Simulation summary

a-SiO2 (4.1 OH/nm²), trimethylindium adsorbed, 1.45 nm² supercell
functional: r2SCAN+rVV10
remark: one patch of a glass that a learned potential made; the slab has a lower form
shortest distance from the molecule's In to the surface's O: 2.47 Å
net Bader charge of the adsorbed molecule: 0.04 e